Simulation summary

Q: What does r2SCAN+rVV10 give for a-Si0.52Sr0.38B0.1O1.57 (remark: a learned potential made the glass)?
A: The mean bond length is 2.111 Å and the formation energy is -3.105 eV/atom.

Task: estimate the r2SCAN+rVV10 result for amorphous Si58Sr23B19 oxide (remark: a learned potential made the glass).
Answer: mean bond length 1.929 Å and formation energy -2.986 eV/atom